Calculated properties

formula; case; functional; remark; shortest bond length Ru-Ru [Å]; longest bond length Ru-Ru [Å]; bond length Ru-Hf (to the adsorbate) [Å]
pristine Ru(0001); "surface Ru atom (bonded to 9 Ru, and to Hf of the adsorbate; level with the adsorbate-free surface's top heavy atom; one of 2 alike) beside reacted HfCp2Cl2 (split into C10H10ClHf (on Ru) and Cl (on Ru)), coverage 0.99 per nm²"; r2SCAN+rVV10; other products may be lower; 2.56; 2.75; 2.66